First-principles data

Calculations on orthorhombic GeSiH2Cl2 (Pmmn) with r2SCAN meta-GGA yield a density of 2.00 g/cm³, an energy above competing phases of 104 meV/atom and a cohesive energy of 3.14 eV/atom.
With r2SCAN, against HSE06's band edges, we obtain for the point defect H(i) in monoclinic GaScZnO4 (P2/m) a defect's donor level, below the conduction-band bottom of 0.51 eV, a defect's acceptor level, above the valence-band top of 3.75 eV, a defect's deepest level, from the nearer band edge of 0.51 eV and a formation energy of interstitial H⁺ at the valence-band top, from H2 gas of -1.44 eV.
With r2SCAN meta-GGA, we obtain for monoclinic Ti6Sc2C7 (C2/m) a bulk modulus of 194 GPa.
With r2SCAN meta-GGA, we obtain for rhombohedral Ag3Cu7Mg2 (R-3m) a calculated band gap of 0.00 eV.
With HSE06 hybrid DFT, we obtain for In2O3 (Pbcn) a calculated least direct gap of 2.53 eV, a calculated band gap with spin-orbit coupling of 2.53 eV, a density of 7.52 g/cm³ and an energy above competing phases of 51 meV/atom. As measured, In2O3 (Ia-3) has an optical gap of 3.75 eV (direct, undoped), a band gap of 2.8 eV (indirect) and a density of 7.2 g/cm³.
Calculations on InAl3Sb4 (Pmc21) with r2SCAN meta-GGA yield a shear modulus of 29 GPa and a Young's modulus of 74 GPa.
Calculations on tetragonal Sc2Ba3Te2O12 (P-4m2) with r2SCAN meta-GGA yield a shear modulus of 90 GPa and a Young's modulus of 224 GPa.
Calculations on the (01-15) rhombohedral Pt2Pd2Co surface (R-3m) with r2SCAN meta-GGA yield a work function of 5.26 eV.